[r²SCAN] SnVF₅ [Immm], AFM stacking of FM (001) layers: largest spin moment on one atom = 1.623 μB, energy relative to the ferromagnetic start = 0.37 meV per V atom